First-principles data

amorphous Ga-Zn oxide (Ga:Zn = 5:1), H on metal at an O vacancy holding two H (charge +2)
functional: DFT-r2SCAN
remark: such values missed their lab check, which had only other elements; a learned potential made the glass
²H C_Q magnitude (mean of 8 sites): 0.085 MHz
minimum magnitude of the ²H quadrupolar coupling constant C_Q over 8 sites: 0.068 MHz
magnitude of the ²H NQCC C_Q, highest of 8 sites: 0.105 MHz
²H C_Q magnitude std. dev. (1σ, 8 sites): 0.014 MHz

amorphous In2O3 (a-In2O3), H on metal at an O vacancy holding one H (charge -1; with two electrons trapped on metals)
functional: LAK on r2SCAN geometries
remark: such values missed their lab check, which had only other elements; a learned potential made the glass; most sites may ionize in a larger cell; some sites aren't minima in HSE06; some sites include a lasting rearrangement of the glass; most sites are probably less stable than at charge +1
²H C_Q magnitude (mean of 9 sites): 0.048 MHz
minimum magnitude of the ²H quadrupolar coupling constant C_Q over 9 sites: 0.036 MHz
magnitude of the ²H NQCC C_Q, highest of 9 sites: 0.066 MHz
²H C_Q magnitude std. dev. (1σ, 9 sites): 0.011 MHz
²H NQCC magnitude abs(C_Q), averaged over the 4 sites where it is bonded to 1 In: 0.052 MHz
²H NQCC magnitude abs(C_Q), averaged over the 4 sites where it is bonded to 2 In: 0.046 MHz

non-crystalline In-Zn oxide of metal composition In:Zn = 1:5, H on metal at an O vacancy holding two H (charge +2)
functional: HSE06 on r2SCAN geometries
remark: such values missed their lab check, which had only other elements; a learned potential made the glass; some sites include a lasting rearrangement of the glass
²H C_Q magnitude (mean of 6 sites): 0.049 MHz
minimum magnitude of the ²H quadrupolar coupling constant C_Q over 6 sites: 0.033 MHz
magnitude of the ²H NQCC C_Q, highest of 6 sites: 0.059 MHz
²H C_Q magnitude std. dev. (1σ, 6 sites): 0.009 MHz

non-crystalline Ga-Zn oxide of metal composition Ga:Zn = 1:1, H on metal at an O vacancy holding one H (charge +1)
functional: LAK on r2SCAN geometries
remark: such values missed their lab check, which had only other elements; a learned potential made the glass; some sites include a lasting rearrangement of the glass
²H C_Q magnitude (mean of 24 sites): 0.073 MHz
minimum magnitude of the ²H quadrupolar coupling constant C_Q over 24 sites: 0.048 MHz
magnitude of the ²H NQCC C_Q, highest of 24 sites: 0.109 MHz
²H C_Q magnitude std. dev. (1σ, 24 sites): 0.015 MHz
mean magnitude of the nuclear quadrupole coupling constant C_Q of ²H over the 11 sites bonded to 1 Ga and 1 Zn: 0.075 MHz
²H NQCC magnitude abs(C_Q), averaged over the 6 sites where it is bonded to 2 Zn: 0.076 MHz

amorphous indium gallium zinc oxide with an atomic ratio of In:Ga:Zn = 2:1:3, H on metal at an O vacancy holding two H (charge 0)
functional: LAK on r2SCAN geometries
remark: such values missed their lab check, which had only other elements; a learned potential made the glass
²H C_Q magnitude (mean of 14 sites): 0.061 MHz
minimum magnitude of the ²H quadrupolar coupling constant C_Q over 14 sites: 0.034 MHz
magnitude of the ²H NQCC C_Q, highest of 14 sites: 0.092 MHz
²H C_Q magnitude std. dev. (1σ, 14 sites): 0.016 MHz
²H NQCC magnitude abs(C_Q), averaged over the 4 sites where it is bonded to 2 In: 0.049 MHz
mean magnitude of the nuclear quadrupole coupling constant C_Q of ²H over the 3 sites bonded to 1 In and 1 Zn: 0.056 MHz

non-crystalline In-Ga oxide of metal composition In:Ga = 1:2, H on metal at an O vacancy holding one H (charge -1; with two electrons trapped on metals)
functional: DFT-r2SCAN
remark: such values missed their lab check, which had only other elements; a learned potential made the glass; some sites may ionize in a larger cell; some sites aren't minima in HSE06; some sites include a lasting rearrangement of the glass; most sites are probably less stable than at charge +1
²H NQCC magnitude abs(C_Q), averaged over the 3 sites where it is bonded to 2 In: 0.057 MHz
mean magnitude of the nuclear quadrupole coupling constant C_Q of ²H over the 7 sites bonded to 1 In and 1 Ga: 0.068 MHz

amorphous Ga2O3 (a-Ga2O3), hydroxyl's H at interstitial H (charge -1; with two electrons trapped on metals)
functional: HSE06 on r2SCAN geometries
remark: such values missed their lab check, which had only other elements; a learned potential made the glass; some sites may ionize in a larger cell; most sites include a lasting rearrangement of the glass
²H C_Q magnitude (mean of 34 sites): 0.236 MHz
minimum magnitude of the ²H quadrupolar coupling constant C_Q over 34 sites: 0.115 MHz
magnitude of the ²H NQCC C_Q, highest of 34 sites: 0.308 MHz
²H C_Q magnitude std. dev. (1σ, 34 sites): 0.049 MHz
magnitude of the ²H quadrupole coupling constant C_Q (e²qQ/h), mean of 29 sites whose O bonds to 2 Ga: 0.236 MHz
magnitude of the ²H quadrupole coupling constant C_Q (e²qQ/h), mean of 3 sites whose O bonds to 3 Ga: 0.215 MHz